crystal	space group	system	theory	mean atomic volume [A^3/atom]
LiMgPdSn-type CoFeCrGe	-	+1.6% biaxial strain in the (001) plane	DFT-LDA	10.9
CrCu4Rh2Pd	P-4m2	-	PET-OMat-S (machine-learned potential)	13.0